Simulation summary

Mo3Sb (Pm-3n) by hybrid DFT (HSE06) → Poisson's ratio (Voigt–Reuss–Hill average) 0.299, aggregate compressional wave velocity V_P 6.224 km s⁻¹, transverse sound velocity v_t of the polycrystalline aggregate 3.335 km s⁻¹, elastic Debye temperature θ_D 438.1 K
C4V3W (Amm2, no. 38) by DFT (PBEsol) → elastic Debye temperature θ_D 430.1 K
ordered K0.5Na0.5GeH3 (Pm, no. 6) by r2SCAN+D3(BJ) (remark: doubtful: it includes the strain energy of another functional's geometry) → formation energy per atom -0.13 eV/atom
ZnHfBi (P4/nmm) by PET-OMat-S (machine-learned potential) → elastic modulus C44 26.69 GPa, Poisson's ratio (Voigt–Reuss–Hill average) 0.346, aggregate compressional wave velocity V_P 2.951 km s⁻¹, transverse sound velocity v_t of the polycrystalline aggregate 1.431 km s⁻¹, elastic Debye temperature θ_D 169.1 K
Al3Hf2Ta2 (P6/mmm, no. 191) by PET-OMat-S (machine-learned potential) (remark: without LO-TO splitting) → maximum zone-center phonon frequency (no LO-TO splitting) 470 cm-1
Ag3W (Pmmm, no. 47) by SG4 → lowest zone-center optical phonon frequency (negative if imaginary) 56.19 cm-1
TiPdGe (P-62m), +0.5% uniaxial strain along [11-20] by hybrid DFT (HSE06) → density of states within about 0.2 eV of the Fermi energy 0.212 states/eV per atom, ΔE vs. the undeformed cell 0.194 meV atom⁻¹, σ_uniaxial (tensile > 0) 0.826 GPa
tin(II) sulfide (I4_1md, no. 109) by CHGNet 0.3.0 (machine-learned potential) → lowest zone-center optical phonon frequency (negative if imaginary) 19.18 cm-1
ordered Al0.75Ga0.25P0.5As0.5 (Amm2, no. 38), uniaxial strain ∥ [100]: +1.6%, transverse dimensions constant by HISS → calculated lowest direct bandgap 2.346 eV
AgCu3O2 (P2, no. 3) by DFT (r2SCAN) → electron effective mass 1.65 mₑ
LiTi2 (I4/mmm, no. 139) by hybrid DFT (HSE06) → formation energy per atom 0.14 eV/atom
In4PN2Sb (P-4m2) by DFT (PBEsol) → density of states within about 0.2 eV of the Fermi energy 0.258 states/eV per atom
S4Se6Sn4Ti (P3m1, no. 156) by r2SCAN0 → calculated bandgap 2.02 eV
PtSe3TaTe (Cm, no. 8) by rVV10 → volume per atom 24.4 Å³ per atom
Ag2Al9Cu (P-3m1, no. 164) by HSE12s (remark: doubtful) → density of states within about 0.4 eV of the Fermi energy 0.269 states/eV per atom
aluminum monoselenide (R-3m, no. 166) by HSE06+D3 → calculated lowest direct bandgap 2.974 eV